Simulation summary

## PdPtNi2 in #123
r2SCAN results
volume: 13.0 Å³ per atom